[CCSD(T) (PySCF, jul-cc-pV(D+d)Z)] reaction HF + H3Si–OCH3 → products: activation energy Ea = 0.608 eV
[ωB97M-V (Psi4)] expulsion of SiO from H3Si–OSiF: activation energy Ea = 1.763 eV
[CCSD(T) at the basis limit] F3Si-OSiF3 + HF + H2O reaction: activation energy Ea = 0.178 eV, energy of reaction (ΔrE) = -0.150 eV
[MP2 (Psi4)] C2F4 leaving F3Si-CF2CF3: activation energy Ea = 2.035 eV